DFT results

single W adatom on the Ta_0.75In_0.25 top layer of Ta(110) by RPBE (remark: not checked against measurements; the added element's arrangement is assumed) => barrier for exchange with a surface atom 0.861 eV
individual W ad-atom on W(110) whose topmost layer has one in four atoms replaced by Bi by DFT (PBEsol) (remark: not checked against measurements; the adatom is metastable, as it's lower once it enters or rearranges the surface; it may sink or react before it hops; the added element's arrangement is assumed) => barrier for exchange with a surface atom 0.770 eV
single Co adatom on the Cu_0.75Al_0.25 top layer of Cu(100) by r2SCAN+rVV10 (remark: not checked against measurements; a lower route may have been missed; the added element's arrangement is assumed) => barrier for exchange with a surface atom 0.961 eV
isolated Rh adatom on Mo(100) by r2SCAN+rVV10 (remark: this method missed its lab check on barriers; probably depends on the cell's size; the slab's magnetism may be an artefact) => barrier for exchange with a surface atom 1.117 eV